Computed values

Nb2MoReS8 (P3m1, #156) | r²SCAN (remark: doubtful: it includes the strain energy of another functional's geometry) | formation energy -0.95 eV/atom
ScMnPb (P4/nmm, #129) | SevenNet-l3i5 (machine-learned potential) | formation energy -0.16 eV/atom
Hg3ZnSe3Te (Pm, #6) | r²SCAN | formation energy -0.35 eV/atom
AgNaMnTe2 (F222, #22) | r²SCAN (remark: doubtful: it includes the strain energy of another functional's geometry) | formation energy -0.58 eV/atom
FeCu4S5 (I-4, #82) | HSE (remark: doubtful: it includes the strain energy of another functional's geometry) | formation energy -0.26 eV/atom
GaSbO4 (C2/m, #12) | OFR2 (remark: doubtful: it includes the strain energy of another functional's geometry) | formation energy -1.55 eV/atom
UWN4 (P4/mmm, #123) | revTPSS (remark: doubtful: it includes the strain energy of another functional's geometry) | formation energy -0.36 eV/atom
PbCd2SSe2 (Cm, #8) | HSE | formation energy -0.62 eV/atom
Mn5Al3 (I4/mcm, #140) | GGA-PBEsol | formation energy 0.04 eV/atom
ordered CaS0.5Se0.5 (I-42d, #122) | GGA-PBEsol | formation energy -1.80 eV/atom
La2FeIr4Pb3 (P-4m2, #115) | mBEEF (remark: doubtful: it includes the strain energy of another functional's geometry) | formation energy -0.21 eV/atom
Au5Ga3 (P4/mmm) | HSE | formation energy -0.12 eV/atom
Ti2ZnGa (P4/mmm, #123) | r²SCAN | formation energy -0.40 eV/atom
La4PTe3 (Cmmm, #65) | r²SCAN | formation energy -1.88 eV/atom
InSbTe2 (P4/mmm, #123) | HSE | formation energy -0.18 eV/atom
hexagonal Ni2In | AM05 (remark: doubtful: it includes the strain energy of another functional's geometry) | formation energy -0.06 eV/atom
NaAlAsH (P6_3mc, #186) | r²SCAN | formation energy -0.55 eV/atom
SrMg2As2O8 (R-3, #148) | MACE-MPA-0 (machine-learned potential) | formation energy -2.25 eV/atom
MgCaSTe (Amm2, #38) | vdW-DF-cx (remark: doubtful: it includes the strain energy of another functional's geometry) | formation energy -1.52 eV/atom
Ta2SnTe4 (Imm2) | PET-OMat-S (machine-learned potential) | formation energy -0.24 eV/atom
ordered Zr0.5Ti2.5S4 (Cmmm, #65) | GGA-PBEsol | formation energy -1.49 eV/atom
Nb6C5N (P-31m, #162) | r²SCAN | formation energy -0.73 eV/atom
Ni2RhAl3 (P3m1, #156) | RPA@PBEsol (remark: doubtful: it includes the strain energy of another functional's geometry) | formation energy -0.30 eV/atom
Tl2NaSmCl6 (Fm-3m, #225) | r²SCAN | formation energy -1.79 eV/atom